First-principles data

Calculations on AlAsS₄ (space group I4̄) with MVS yield a mean electron mass of 0.80 electron masses.